Computed values

Task: estimate the r2SCAN+SOC result for AsNaTe₂ [C2, no. 5].
Answer: valence-band spin-splitting energy 140 meV and conduction band spin-splitting energy 22 meV

Task: estimate the r2SCAN meta-GGA result for Hf3Zr3NiBi2 [P-62m].
Answer: hafnium 5d density of states at the Fermi energy per eV per hafnium atom 0.70, zirconium 4d density of states at the Fermi energy per eV per zirconium atom 0.87, nickel 3d density of states at the Fermi energy per eV per nickel atom 0.44, bismuth 6s density of states at the Fermi energy per eV per bismuth atom 0.005 and bismuth 6p density of states at the Fermi energy per eV per bismuth atom 0.048

Q: What does HSE06 hybrid DFT give for CsO₆PtW [Imma, no. 74]?
A: The calculated direct band gap is 0.19 eV.

Task: estimate the r2SCAN meta-GGA result for TaFeRu2 [P4/mmm].
Answer: Fe–Ru nearest-neighbor distance 2.64 angstrom and Ta–Ru nearest-neighbor distance 2.69 angstrom

Task: estimate the r2SCAN+rVV10 result for As₄HfSr₂Y [P2/m, no. 10].
Answer: calculated electronic band gap E_g with SOC included 0.00 eV

Q: What does r2SCAN meta-GGA give for As₂O₆Zn₃ [Pbam, no. 55]?
A: The 3d orbital population per Zn atom (occupied states) is 9.9, the barycentre of the filled part of the Zn 3d band referenced to the valence band edge E_v is -4.72 eV, the 4s orbital population per As atom (occupied states) is 1.3, the barycentre of the filled part of the As 4s band referenced to the valence band edge E_v is -6.73 eV, the 4p orbital population per As atom (occupied states) is 1.7 and the barycentre of the filled part of the As 4p band referenced to the valence band edge E_v is -3.78 eV.

Task: estimate the r2SCAN shifted to the HSE06 gap result for Ca2MnGaS5 [Cmc21].
Answer: long-wavelength refractive index 2.61, ε_inf 6.82, RI at 589 nm 2.12, Δn(λ → ∞) 0.427, refractive-index anisotropy at 589 nm 0.611 and direct absorption onset at α = 1 μm⁻¹ 1.42 eV

Q: What does r2SCAN meta-GGA give for Ge₂Mn₂Zr [I4/mmm, no. 139]?
A: The avg. Im ε_inter for λ from 800 to 2500 nm is 30.

Task: estimate the r2SCAN meta-GGA result for In₈La [I4/mmm, no. 139].
Answer: interband contribution to ε_2 at 3 eV 8.6 and interband contribution to ε_2 at 5 eV 2.3

Task: estimate the r2SCAN+U shifted to the HSE06 gap result for CoO₆TiW [P3̄1c, no. 163].
Answer: long-wavelength refractive index 2.35, ε_inf 5.53, RI at 589 nm 2.46, Δn(λ → ∞) 0.193, refractive-index anisotropy at 589 nm 0.218 and Abbe value 16

Task: estimate the r2SCAN meta-GGA result for BaScZn4 [P6/mmm].
Answer: V_zz(Ba) -16.0 ×10²¹ V/m², η_Q(Ba) 0.00, absolute value of eQV_zz/h at the barium nucleus 91.3 MHz, highest ν_NQR(Ba) 45.7 MHz, V_zz(Sc) 1.20 ×10²¹ V/m² and η_Q(Sc) 0.00

Q: What does r2SCAN+U give for Cr₃GaNa₄O₈ [R3̄m, no. 166]?
A: The 4s orbital population per Ga atom (occupied states) is 0.5, the barycentre of the filled part of the Ga 4s band referenced to the valence band edge E_v is -6.04 eV, the 4p orbital population per Ga atom (occupied states) is 0.7, the barycentre of the filled part of the Ga 4p band referenced to the valence band edge E_v is -4.46 eV, the 3d orbital population per Cr atom (occupied states) is 4.1 and the barycentre of the filled part of the Cr 3d band referenced to the valence band edge E_v is -2.03 eV.

Task: estimate the r2SCAN+U result for FeMg₁₄O₁₆Sr [Pmmm, no. 47].
Answer: shear modulus μ 113 GPa, Young's modulus 273 GPa, Poisson's ratio 0.21, crystallographic density D_x 3.84 g/cc, K 155 GPa and universal anisotropy factor A_U 0.09

Task: estimate the r2SCAN meta-GGA result for AuLa₈Sn₂ [C2/m, no. 12].
Answer: bulk elastic modulus 38 GPa

Q: What does HSE06 hybrid DFT give for HgLiO₄P [P4̄2₁m, no. 113]?
A: The calculated energy gap is 3.64 eV.

Task: estimate the r2SCAN meta-GGA result for Ba₂MnS₆Ti [R3̄m, no. 166].
Answer: distance to the convex hull 55 meV per atom, atomisation energy per atom 4.64 eV/atom and crystallographic density D_x 4.22 g/cc